As vacancy with added NH near the interface of Al2O3 on cation-terminated In0.5Ga0.5As(001), 2.0 Å from interface 1 into the In0.5Ga0.5As, whose upper (001) face is cation-terminated and abuts Al2O3; HISS (remark: one site in one model; shallow levels aren't counted); sole stable charge state within the In0.5Ga0.5As band gap 1 e
As vacancy near the interface of In0.5Al0.5As strained in-plane to the In0.5Ga0.5As(001) lattice, 9.5 Å deep in In0.5Ga0.5As from interface 2, site coordinated by 2 Ga and 2 In; HISS (remark: one site in one model; shallow levels aren't counted); sole stable charge state within the In0.5Ga0.5As band gap 1 e